Crystal  Space group  Method  Remark  Mixing energy relative to InGaS2Se and AlGaS2Se in the Cm structure [meV/atom]
AlInGa2S4Se2  P1  DFT (LDA)  doubtful: it includes the strain energy of another functional's geometry  -2.017